First-principles data

At the PBEsol level, GeSn2Te2Se (space group C2) shows a volume of 28.0 Å³/atom.